Sc-Hf-Zr compound Sc2Hf2Zr (Cmcm, No. 63); r2SCAN; average volume of scandium atoms by Bader partitioning: 18.2 Å^3; average volume of hafnium atoms by Bader partitioning: 27.0 Å^3; average volume of zirconium atoms by Bader partitioning: 26.5 Å^3
ThCr2Si2-type PrCo2P2; r2SCAN; σ_abs/V for a small spherical nanoparticle in water at λ = 400–700 nm: 19 μm²/μm³; σ_abs/V for a small spherical nanoparticle in water at λ = 700–1350 nm: 7.6 μm²/μm³
CaRuRhGe2 (calcium ruthenium rhodium germanide) (I-4m2, No. 119); r2SCAN; elastic constant C11: 205 GPa; elastic constant C12: 82.1 GPa; elastic constant C13: 74.3 GPa; elastic constant C33: 159 GPa; elastic constant C44: 52.3 GPa; elastic constant C66: 90.0 GPa
Rb2U3O8(TeO3)2 (P-1); r2SCAN; closest U–O contact distance: 1.81 Å; closest Te–O contact distance: 1.87 Å; closest Rb–O contact distance: 2.89 Å